DFT results

compound & system & theory & r(Al–Cl) within the adsorbate [Å] \\
\hline
AlCl3 adsorbed on Al/Sc-terminated Al3Sc(111) precovered with 7.7 Br per nm² & 1.16 nm² cell & rev-vdW-DF2 & 2.11 \\